Computed values

With PET-OMat-S (machine-learned potential), we obtain for rhombohedral Cd8TeS3Se4 in R3m, rhombohedral an elastic Debye temperature of 185.1 K.